First-principles data

[LAK on r2SCAN geometries] a-InGaZnO4 (cooling rate 3 K/ps), Zn atom (bonded to 5 O; to 4 O without the defect; 3.83 Å from the defect) at interstitial H (charge +1; as a hydroxyl; nearest metals Zn at 2.4 Å, Zn at 2.4 Å, In at 2.6 Å, Zn at 2.7 Å and In at 2.9 Å) (remark: such values missed their lab check; a learned potential made the glass): quadrupole coupling C_Q of ⁶⁷Zn = -22.7 MHz